Computed values

According to optB86b-vdW, CuV (space group P4/mmm) (on the lattice of VPt) has a min. optical phonon freq. at Γ (imag. as negative) of 170.5 1/cm.